Calculated properties

gaseous Al(NMe3), name: (trimethylamine)aluminium; binary-encounter-Bethe (BEB) theory on Hartree-Fock orbitals with an ωB97M-V threshold (remark: not checked against measurements); total electron-impact ionization cross section at 50 eV 15.8 Å²; total electron-impact ionization cross section at 70 eV 15.7 Å²; total electron-impact ionization cross section at 100 eV 14.5 Å²; total electron-impact ionization cross section at 200 eV 10.9 Å²; total electron-impact ionization cross section at 500 eV 6.16 Å²; total electron-impact ionization cross section at 1000 eV 3.68 Å²
Cu (Fm-3m), solute Si on the (111) surface, unreconstructed, with the B step (close-packed, with a triangular microfacet), on the vicinal (332) surface with terraces 11.7 Å wide, one Si per 7.6 Å of step, relative to Si in place of a top-layer Cu atom in the terrace's middle; RPBE on rescaled PBEsol geometries (remark: not checked against measurements; sensitive to the k-mesh); substitutional site energy at a step-edge Cu position -0.02 eV; substitutional site energy at a surface-layer Cu position at the step bottom 0.20 eV; relative energy of the step-bound adatom configuration (additional Cu atom taken at the bulk energy per atom) 0.43 eV; site energy as a terrace adatom (extra Cu atom referenced to the bulk) 1.22 eV
gaseous CoCp(CNMe), name: (cyclopentadienyl)(methyl isocyanide)cobalt; ωB97M-V//ωB97X-D3(BJ); vertical ionization potential 6.19 eV
Zn on free-standing 1L h-BN with a single-ring hexavacancy; HSE06+rVV10 on r²SCAN+rVV10 geometries (remark: the same calculation in r2SCAN+rVV10 missed its lab check); binding energy at the most stable site, relative to the free atom (positive = bound) 2.44 eV; relative energy of the deepest site (zero: adatom on pristine sheet) -2.30 eV